DFT results

carbon dioxide (P4_2/mnm) was studied in SCAN (remark: doubtful: it includes the strain energy of another functional's geometry), where its formation energy equals -1.35 eV per atom.
CuNiPt2 (P-1) was studied in hybrid DFT (HSE06) (remark: doubtful), where its formation energy equals -0.24 eV per atom.
the titanium gallium phosphide Ti6Ga2P (P-62m) was studied in DFT (PBEsol), where its formation energy equals -0.71 eV per atom.
Within DFT (PBEsol), Pb7SSe5Te (R3m) (uniaxially strained by +3% along [0001]) is found to have a volume of 28.9 Å³ per atom.
Within hybrid DFT (HSE06), MnSn2 (I4/mcm) (remark: doubtful: it includes the strain energy of another functional's geometry) is found to have a formation energy of 0.19 eV per atom. In the lab, it shows a formation enthalpy of -27.4 kJ/mol, or -0.0947 eV/atom (tetragonal, 298 K).
the copper mercury indium sulfide CuHg2InS4 (Cm) (-2.4% isotropic strain within the (100) plane) was studied in PET-OMat-S+D3(BJ) (machine-learned potential), where its energy relative to the unstrained cell equals 8.094 meV/atom and its mean in-plane stress, positive in tension equals -2.334 GPa.
Within MS2, the barium lead niobium oxide Ba3Pb2Nb4O15 (P3m1) (remark: doubtful: it includes the strain energy of another functional's geometry) is found to have a formation energy of -2.63 eV per atom.
the iridium germanide IrGe (P2_1/c) was studied in DFT (PBEsol) (remark: without LO-TO splitting), where its highest zone-center phonon equals 292 cm⁻¹.
Within DFT (r2SCAN), RuKF2Cl2 (P4/mmm) is found to have a density of 3.283 g/cm³, a mean distance to the nearest neighbour of 2.323 Å, a lattice constant a of 3.981 Å, a lattice constant c of 7.951 Å and a mean distance from the Ru site to its 4 nearest neighbours of 1.990 Å.
Within DFT (r2SCAN), Ba3As2S8 (P-3m1) (+1.5% biaxial strain in the (0001) plane) is found to have an electron effective mass of 0.43 electron masses.
Within DFT (PBEsol), InSiGe2C3N (Pm) is found to have an electron effective mass of 0.36 electron masses.
Within DFT (r2SCAN), CaGeO3 wollastonite (P-1) is found to have a longest distance from Ge to its first shell of neighbours of 1.802 Å.
the titanium tin niobium telluride TiSn2NbTe8 (P3m1) was studied in PBEsol+DMFT, where its computed band gap equals 0.00 eV.
the ytterbium palladium boride YbPd3B2 (P6/mmm) was studied in DFT (r2SCAN) (remark: doubtful: two programs disagree under PBEsol), where its density of states within about 0.2 eV of the Fermi level equals 0.332 states/eV per atom.
the rubidium chromium vanadium oxide Rb2CrV4O13 (C2) was studied in DFT (r2SCAN), where its largest spin moment on one atom equals 1.860 μB.
Within PET-MAD-S 1.6 (machine-learned potential), PdTe2 (Pa-3) is found to have a shear modulus (Hill average) of 15.60 GPa, a Young's modulus (Hill average) of 43.40 GPa, an elastic constant C11 of 83.67 GPa, an elastic constant C12 of 57.61 GPa, an elastic constant C44 of 17.60 GPa and a Poisson's ratio (Hill average) of 0.391.